First-principles data

formula  symmetry  case  functional  result
C  Fd-3m  B on C's site next to O on C's site, charge -2, C1 symmetry, atom: the defect's B, with 1 O and 3 C as neighbours  HSE06 at r2SCAN's lattice  ωE (stiffest axis, all other atoms clamped) 1034 cm-1
HfO4Zr  Pc  N atom occupying an O lattice site adjacent to a N atom occupying an O lattice site, polar orthorhombic phase, Hf and Zr in alternate (001) planes, charge +3, at a 3-fold site of O and a 4-fold site of O, C1 symmetry, atom: the other of the defect's two N, with 1 N, 1 Hf and 1 Zr as neighbours  r²SCAN  ωE (stiffest axis, all other atoms clamped) 1347 cm-1; Einstein wavenumber along the intermediate principal axis (all other atoms fixed) 567 cm-1; single-atom vibrational frequency in the softest direction with all other atoms frozen 318 cm-1